Calculated properties

compound; symmetry; system; method; remark; ΔE_sub [eV]
Na9PSb2; C2/m, #12; tellurium-for-antimony substitution, 1-in-4 replacement; GGA-PBEsol; -; -0.36
Ca2In2O5; Ima2, #46; tin-for-indium substitution (4-fold site), 1-in-8 replacement; GGA-PBE; -; 0.67
La6GaAs; P4/mmm; Si substituting for As, 1 in 4; PET-OMat-S (machine-learned potential); -; 1.00
AlGaO3; R3c, #161; indium-for-gallium substitution, 1-in-8 replacement; LAK; doubtful: it includes the strain energy of another functional's geometry; 1.15